Crystal & Space group & Case & Theory & Average displacement of first-nearest-neighbor atoms away from the defect site [Å] & Maximum host-atom displacement [Å] \\
\hline
tetragonal NiSiP2 & P-4m2 & neutral Si on the P site (SiP), supercell size: 32 atoms & DFT-r2SCAN & 0.071 & 0.192 \\